LuCI (C2/m)
functional: r²SCAN+rVV10
E_f: -1.0 eV/atom